| Formula | Case | Functional | Remark | Thermochemical threshold E_th(0 K) [eV] |
|---|---|---|---|---|
| gas-phase dissociative ionization e⁻ + InMe2(OCH2CF3) → InMe(OCH2CF3)⁺ + CH3 + 2 e⁻ | - | B2GP-PLYP-D3(BJ)//ωB97X-D3(BJ) | not checked against measurements | 9.19 |
| As(CF3) + H⁺ + 2e⁻ channel in the electron ionization of gas-phase AsH(CF3) | - | CCSD(T)//ωB97X-D3(BJ) | not checked against measurements | 16.51 |
| the gas-phase dissociative electron attachment e⁻ + HNCO → HNC + O⁻ | parent molecule: isocyanic acid | PBE0-D3(BJ)//ωB97X-D3(BJ) | not checked against measurements | 4.63 |
| gas-phase dissociative electron attachment e⁻ + Hf(iPr)(OMe)3 → Hf(iPr)(OMe)2 + OCH3⁻ | - | r2SCAN-D4//ωB97X-D3(BJ) | not checked against measurements | 3.79 |
| gas-phase dissociative electron attachment e⁻ + Ge(allyl)2 → Ge(allyl)⁻ + allyl | - | PBE0-D3(BJ)//ωB97X-D3(BJ) | not checked against measurements | 1.31 |
| gas-phase electron–PtOCl2 collision process yielding the PtOCl⁺ fragment ion, a neutral Cl atom and 2 free electrons | - | CCSD(T)//ωB97X-D3(BJ) | not checked against measurements; a ground state's spin is unsure | 12.56 |
| the gas-phase dissociative electron attachment e⁻ + C(OH) → C + OH⁻ | - | CCSD(T)//ωB97X-D3(BJ) | not checked against measurements | 3.66 |
| gas-phase DEA reaction IrOF2 + e⁻ → IrOF⁻ + F | - | ωB97M-V//ωB97X-D3(BJ) | not checked against measurements | 0.78 |
| gas-phase dissociative electron attachment e⁻ + ZrCl2(NEtMe) → ZrCl(NEtMe)⁻ + Cl | - | B2GP-PLYP-D3(BJ)//ωB97X-D3(BJ) | not checked against measurements | 4.66 |
| reaction CF2=CH(g) + e⁻ → CF2C⁺(g) + H⁻(g) + e⁻ | parent molecule: 2,2-difluorovinyl radical | B2GP-PLYP-D3(BJ)//ωB97X-D3(BJ) | not checked against measurements | 14.63 |
| gas-phase dissociative electron attachment e⁻ + RhCp(CO)(py) → RhCp(py)⁻ (rearranged) + CO | py: pyridine | PBE0-D3(BJ)//ωB97X-D3(BJ) | not checked against measurements | 0.96 |
| dissociative electron attachment to gas-phase Al(SiH3)Cl2 forming SiH3⁻ and AlCl2 | - | ωB97M-V//ωB97X-D3(BJ) | not checked against measurements | 1.62 |
| gas-phase ion-pair formation e⁻ + CoCp2 → CoCp⁺ + Cp⁻ + e⁻ | - | B2GP-PLYP-D3(BJ)//ωB97X-D3(BJ) | not checked against measurements; a ground state's spin is unsure | 8.88 |
| gas-phase electron-impact dissociative ionization RuH2(CO)4 + e⁻ → RuH2(CO)3⁺ (rearranged) + CO + 2e⁻ | - | r2SCAN-D4//ωB97X-D3(BJ) | not checked against measurements | 9.78 |
| the gas-phase dissociative ionization e⁻ + EtCHO → C2H5⁺ + HCO + 2 e⁻ | parent molecule: propanal | B2GP-PLYP-D3(BJ)//ωB97X-D3(BJ) | this method's mean absolute error is over its lab check's limit | 11.52 |
| the gas-phase dissociative electron attachment e⁻ + SbH2Cl → SbH2 + Cl⁻ | - | PBE0-D3(BJ)//ωB97X-D3(BJ) | not checked against measurements | -0.31 |
| the gas-phase dissociative electron attachment e⁻ + ZrCp(NMe2) → ZrCp⁻ + NMe2 | - | PBE0-D3(BJ)//ωB97X-D3(BJ) | not checked against measurements | 3.03 |
| gas-phase dissociative ionization e⁻ + Cu(acac)(N2) → Cu(acac) + N2⁺ + 2 e⁻ | acac: acetylacetonato | B2GP-PLYP-D3(BJ)//ωB97X-D3(BJ) | not checked against measurements | 16.41 |
| gas-phase dissociative electron attachment e⁻ + As(NMe2)2 → As(NMe2)⁻ + NMe2 | - | r2SCAN-D4//ωB97X-D3(BJ) | not checked against measurements | 1.36 |
| the gas-phase dissociative ionization e⁻ + PCl3 → PCl2⁺ + Cl + 2 e⁻ | - | PBE0-D3(BJ)//ωB97X-D3(BJ) | not checked against measurements | 11.94 |
| gas-phase dissociative electron attachment e⁻ + CF2=CFCH=CH2 → CH2CHCFCF⁻ + F | parent molecule: 1,1,2-trifluoro-1,3-butadiene | PBE0-D3(BJ)//ωB97X-D3(BJ) | not checked against measurements | 3.27 |
| electron ionization of gaseous SiH(NCO) with neutral loss of SiH to leave NCO⁺ and 2 free electrons | - | B2GP-PLYP-D3(BJ)//ωB97X-D3(BJ) | not checked against measurements | 16.50 |
| the gas-phase dissociative electron attachment e⁻ + Mo(NtBu)2(OH) → Mo(NtBu)(OH) + NtBu⁻ | - | PBE0-D3(BJ)//ωB97X-D3(BJ) | not checked against measurements | 4.10 |
| gas-phase dissociative electron attachment e⁻ + TiCpCl → TiCp⁻ + Cl | - | CCSD(T)//ωB97X-D3(BJ) | not checked against measurements; a ground state's spin is unsure | 4.92 |